| Formula | System | Functional | Remark | Result |
|---|---|---|---|---|
| gaseous GeMe3(O2CH) | name: (formato)trimethylgermane | ωB97M-V//ωB97X-D3(BJ) | the ion is at best metastable | weight of Ge-centered 4p orbitals in the fragmented anion's excess-electron orbital 66 %; weight of C-centered 2p orbitals in the fragmented anion's excess-electron orbital 11 %; weight of H-centered 1s orbitals in the fragmented anion's excess-electron orbital 9 %; weight of Ge-centered 4s orbitals in the fragmented anion's excess-electron orbital 9 %; excess-electron orbital RMS radius, dissociated anion 1.9 Å |
| gaseous GeH2(thf) | name: dihydrido(tetrahydrofuran)germanium | ωB97M-V//ωB97X-D3(BJ) | - | weight of Ge-centered 4p orbitals in the fragmented anion's excess-electron orbital 98 %; excess-electron orbital RMS radius, dissociated anion 2.0 Å |